* TiNiGa (P-62m, hexagonal), (10-11) facet: DFT-r2SCAN γ_surf 1.92 J m-2
* TiS (P-6m2, hexagonal), (10-11) facet: DFT-r2SCAN γ_surf 1.57 J m-2
* Ce₂Sb (I4/mmm, tetragonal), (100) facet: DFT-r2SCAN γ_surf 0.98 J m-2
* SrGa₂Te₄ (Cccm, orthorhombic), (131) facet: r²SCAN+rVV10 γ_surf 0.42 J m-2
* NaBa₂O (Cmme, orthorhombic), (010) facet: r²SCAN+rVV10 γ_surf 0.29 J m-2
* Co₃Te₈ (R-3, rhombohedral), (10-10) facet: r²SCAN+rVV10 γ_surf 0.53 J m-2
* Na₂Sr₂Ag₁₅ (R-3m, rhombohedral), (21-31) facet: DFT-PBEsol γ_surf 0.87 J m-2
* Cu₂CdGeTe₃Se (Cm, monoclinic), (001) facet: DFT-r2SCAN (remark: may be polar) γ_surf 0.77 J m-2
* Tl₂MnSnTe₄ (I-42m, tetragonal), (310) facet: DFT-r2SCAN γ_surf 0.21 J m-2
* BaMg2Cu (Cmcm), (130) surface: DFT-r2SCAN γ_surf 0.63 J m-2
* Sr₂Pd₃Bi₅ (Cmc2₁, orthorhombic), (010) facet: r²SCAN+rVV10 γ_surf 0.68 J m-2
* Ba₂CuO₃ (Immm, orthorhombic), (110) facet: r²SCAN+rVV10 γ_surf 0.73 J m-2
* Li₄Ba₃Bi₄ (Immm, orthorhombic), (121) facet: DFT-r2SCAN γ_surf 0.49 J m-2
* Sc₄CoZn₃ (P4/mmm, tetragonal), (103) facet: DFT-r2SCAN γ_surf 1.59 J m-2
* BaMg4Si2 (Cmmm), (041) surface: DFT-r2SCAN γ_surf 0.66 J m-2
* CdSiN₂ (Pna2₁, orthorhombic), (110) facet: DFT-r2SCAN γ_surf 1.75 J m-2
* Tl2PbZrS4 (C2/c), (40-1) surface: DFT-r2SCAN γ_surf 0.27 J m-2
* NbFe3Ni12 (Im-3m), (100) surface: DFT-r2SCAN γ_surf 2.56 J m-2
* BaSrLuBiO₆ (Pc, monoclinic), (110) facet: DFT-r2SCAN γ_surf 1.21 J m-2
* Nb₃O (R-3c, rhombohedral), (10-10) facet: DFT-r2SCAN γ_surf 2.11 J m-2
* CuMg₃O₄ (Pm-3m, cubic), (100) facet: DFT-r2SCAN γ_surf 0.99 J m-2
* GeS₂ (I-42d, tetragonal), (110) facet: DFT-r2SCAN γ_surf 0.49 J m-2
* GaRuO4 (P21/c), (11-1) surface: DFT-r2SCAN γ_surf 1.01 J m-2
* HgIn₂S₄ (Fd-3m, cubic), (100) facet: DFT-r2SCAN (remark: may be polar) γ_surf 0.51 J m-2
* TmPdZn (P-62m, hexagonal), (10-10) facet: DFT-r2SCAN γ_surf 1.36 J m-2
* Ca₅Hg₃ (I4/mcm, tetragonal), (102) facet: DFT-r2SCAN γ_surf 0.59 J m-2
* ZnCr₂Te₄ (Fd-3m, cubic), (110) facet: DFT-r2SCAN γ_surf 0.57 J m-2
* Sc₃ZnC (Pm-3m, cubic), (110) facet: DFT-r2SCAN γ_surf 1.46 J m-2
* Ho₆Tl₂C (Fm-3m, cubic), (331) facet: DFT-r2SCAN γ_surf 1.17 J m-2
* Hf₂Pd₃Zn (P4mm, tetragonal), (110) facet: DFT-r2SCAN γ_surf 1.60 J m-2
* ludwigite-type Ni₂CrO₂(BO₃), (101) facet: r²SCAN+U (remark: may be polar) γ_surf 1.55 J m-2
* Sr3CaSi8 (R32), (01-12) surface: DFT-r2SCAN γ_surf 0.83 J m-2